Computed values

| formula | space group | functional | result |
|---|---|---|---|
| Hg2GeSiP4 | I-4 | r²SCAN | mean electron effective mass 0.12 electron masses |
| AuIn8Sn2 | C2/m | r²SCAN | unscreened plasma energy of free electrons 6.39 eV; least unscreened plasma energy over polarisations 5.34 eV; lowest plasmon 11.42 eV; plasmonic quality −ε1/ε2 at 633 nm 1.4; sunlight absorbed by an opaque piece 16 %; daylight through a 10 nm film 14 % |
| intermetallic Ta3Ru2 | P4/mmm | r²SCAN | states at the Fermi level per eV per atom of its element (Ta 5d) 0.74; states at the Fermi level per eV per atom of its element (Ru 4d) 0.71 |
| LaAl3(BO3)4 | R32 | r²SCAN | electron density of states mass 9.0 m_e; effective density of conduction states at 300 K 6.8e+20 per cm³; distance to the next conduction band 0.08 eV; hole mass 2.1 m_e; hole density of states mass 2.0 m_e; effective density of valence states at 300 K 7e+19 per cm³ |
| intermetallic VWAl | P3m1 | r²SCAN | states at Fermi level with spin-orbit coupling 0.31 per eV per atom; cohesive energy with spin-orbit coupling 5.44 eV/atom |
| C5H5CuIN3O | C2/c | r2SCAN+rVV10 | field gradient Vzz (Cu) -4.54 ×10²¹ V/m²; field gradient's asymmetry (Cu) 0.87; quadrupole coupling size (Cu) 24.2 MHz; highest NQR line (Cu) 13.5 MHz; field gradient Vzz (O) -14.1 ×10²¹ V/m²; field gradient's asymmetry (O) 0.44 |
| La3Pt2Ge4 (lanthanum platinum germanide) | C2/m | r²SCAN | reflectance (450 nm) 44 %; reflectance (550 nm) 48 %; reflectance (633 nm) 50 %; reflectance (650 nm) 51 % |
| SrAgGe (strontium silver germanide) | P-6m2 | r²SCAN | electrons per atom (filled shells, Ag 4d) 9.8; band centre from the Fermi level (filled shells, Ag 4d) -5.01 eV; electrons per atom (filled shells, Ge 4s) 1.7; band centre from the Fermi level (filled shells, Ge 4s) -8.18 eV; electrons per atom (filled shells, Ge 4p) 3.7; band centre from the Fermi level (filled shells, Ge 4p) -1.76 eV |
| La3Rh2Al4 | C2/m | r²SCAN | volume 22.9 Å³ per atom |
| Sr3OSe2 | C2/c | r2SCAN+rVV10 shifted to the HSE06 gap | refractive index at long wavelengths 2.10; electronic permittivity 4.39; refractive index at 589 nm 2.19; birefringence at long wavelengths 0.032; birefringence at 589 nm 0.041; Abbe number 16 |
| intermetallic Nb2PtAu | I4/mmm | r²SCAN | mean Bader charge (Nb) 1.05 e; mean Bader charge (Pt) -1.13 e; mean Bader charge (Au) -0.97 e |
| Zr2ON2 | Cc | HSE | calculated least direct gap 3.17 eV; calculated band gap with spin-orbit coupling 3.14 eV |